Q: What does r2SCAN meta-GGA give for the (210) facet of orthorhombic MgSiN$_{2}$ (remark: may be polar)?
A: The surface energy σ is 2.33 J m⁻².

Q: What does r2SCAN meta-GGA give for HfO$_{2}$ in P4$_{2}$/nmc?
A: The incompressibility is 201 GPa.
Measurements on HfO2 (PbCl2 type, Pnma) find a bulk modulus of 340 GPa.

Task: estimate the r2SCAN meta-GGA result for Zr$_{3}$Mn$_{4}$Si$_{4}$ in Immm.
Answer: mass per unit volume 5.86 g/cm³, energy above the convex hull of competing phases 34 meV/atom, crystal binding energy relative to isolated atoms 5.09 eV atom⁻¹ and density of states at the Fermi level 0.40 per eV per atom

Task: estimate the r2SCAN meta-GGA result for Zr2V2FeCo in P21/m.
Answer: formation energy -0.12 eV atom⁻¹

Task: estimate the HSE06+D3 result for CuAlP2S6 in R3.
Answer: average volume per atom 18.8 A^3/atom

Q: What does r2SCAN+rVV10 give for MnPSe$_{3}$ in C2/m?
A: The average volume per atom is 23.6 A^3/atom.

Q: What does r2SCAN+U give for ScV$_{2}$O$_{6}$ in C2/m?
A: The average volume per atom is 10.8 A^3/atom.

Task: estimate the a search for surface states (r2SCAN, from the crystal's gap and with no slab) result for Cu$_{2}$GaSe$_{3}$ in Cc (remark: with no slab calculated).
Answer: semilocal-DFT surface bandgap 0.00 eV